- AlF$_{3}$ (No. 221), -1% biaxial strain in the (001) plane: PBEsol calculated smallest direct gap 8.382 eV [measured: unstrained AlF3 (R-3c): band gap = 11.0 eV (approximate value)]